Calculated properties

- molybdenum (Mo) (space group Im-3m, No. 229), ordered alloy with cadmium at a site fraction x = 1/16 on the molybdenum sublattice, neutral Mo15Cd supercell, space group Pm-3m, uniaxial tension along [100], transverse stresses relaxed: r2SCAN meta-GGA transverse strain ε_⊥ orthogonal to [010] and the load under an applied tensile strain of 1% -0.3 %, transverse strain ε_⊥ orthogonal to [010] and the load under an applied tensile strain of 2.5% -0.7 %, transverse strain ε_⊥ orthogonal to [010] and the load under an applied tensile strain of 5% -1.4 %, transverse strain ε_⊥ orthogonal to [010] and the load under an applied tensile strain of 7.5% -2.1 %, transverse strain ε_⊥ orthogonal to [010] and the load under an applied tensile strain of 10% -2.9 %, transverse strain ε_⊥ orthogonal to [010] and the load under an applied tensile strain of 11.2% -3.3 %
- bare Al(111), ordered monolayer of the phosphonic acid C6H7O3P (R-PO(OH)2 → RPO3* + H2, R = phenyl), 4.15 molecules per nm², 2 per cell: r2SCAN+rVV10 on rev-vdW-DF2 geometries (remark: this kind of calculation missed its lab check; such changes were mostly too negative; a thicker slab binds a little more weakly) work-function modification Δϕ due to the coating -1.37 eV